Q: What does rMS-RPBEl give for MnFe5Al6 (space group P4/mmm) (+1.12% shear strain between [110] and [001])?
A: The net moment is 0.43 μB/atom.

Q: What does WC give for LaTlSeTe (space group R3m)?
A: The mean electron mass is 1.17 m_e.

Q: What does rVV10 give for GaBNAs (space group Cmm2)?
A: The lowest optical phonon at the zone centre (negative if imaginary) is -92.26 cm⁻¹.

Task: estimate the PET-MAD-S 1.6+D3(BJ) (machine-learned potential) result for CsClF₆ (space group R3̄) (remark: without LO-TO splitting).
Answer: top optical phonon 576 cm-1